First-principles data

compound & space group & method & result \\
\hline
Mn₅O₈ & C2/m, No. 12 & r2SCAN+U & electron density of states mass 2.1 m_e; effective density of conduction states at 300 K 7.7e+19 per cm³; distance to the next conduction band of its spin 0.06 eV; distance to the conduction bottom of the other spin 0.65 eV; hole mass 2.5 m_e; hole density of states mass 2.9 m_e \\
Rb4H3Cl & Cmmm & r2SCAN+rVV10 & electron density of states mass 0.95 m_e; effective density of conduction states at 300 K 2.3e+19 per cm³; distance to the next conduction band 0.28 eV; hole mass 1.4 m_e; hole density of states mass 2.2 m_e; effective density of valence states at 300 K 8.3e+19 per cm³ \\
Fe₁₀O₁₁ & P-1, No. 2 & r2SCAN+U & electron density of states mass 21 m_e; effective density of conduction states at 300 K 2.3e+21 per cm³; distance to the next conduction band of its spin 0.13 eV; hole density of states mass 27 m_e; effective density of valence states at 300 K 3.5e+21 per cm³; distance to the next valence band of its spin 0.01 eV \\
TlGdSe₄ & P4/nbm, No. 125 & r2SCAN+rVV10 & electron density of states mass 1.1 m_e; effective density of conduction states at 300 K 2.9e+19 per cm³; distance to the next conduction band of its spin 0.11 eV; hole mass 0.51 m_e; hole density of states mass 1.4 m_e; effective density of valence states at 300 K 4.1e+19 per cm³ \\
Bi₂TaO₅F & Pca2₁, No. 29 & DFT (r2SCAN) & electron density of states mass 1.0 m_e; effective density of conduction states at 300 K 2.6e+19 per cm³; distance to the next conduction band 0.02 eV; hole mass 2.7 m_e; hole density of states mass 3.4 m_e; effective density of valence states at 300 K 1.6e+20 per cm³ \\
Na₄Ag₂BiAs & Amm2, No. 38 & DFT (r2SCAN) & electron density of states mass 0.47 m_e; effective density of conduction states at 300 K 8.2e+18 per cm³; distance to the next conduction band 0.04 eV; hole mass 0.59 m_e; hole density of states mass 0.73 m_e; effective density of valence states at 300 K 1.6e+19 per cm³ \\
TlIr(SO₄)₂ & P-3, No. 147 & DFT (r2SCAN) & electron density of states mass 17 m_e; effective density of conduction states at 300 K 1.7e+21 per cm³; distance to the next conduction band 0.00 eV; hole mass 30 m_e; hole density of states mass 29 m_e; effective density of valence states at 300 K 3.9e+21 per cm³ \\
SrAgSCl & R-3m, No. 166 & r2SCAN+rVV10 & electron density of states mass 0.44 m_e; effective density of conduction states at 300 K 7.2e+18 per cm³; distance to the next conduction band 0.94 eV; hole mass 3.4 m_e; hole density of states mass 7.3 m_e; effective density of valence states at 300 K 4.9e+20 per cm³ \\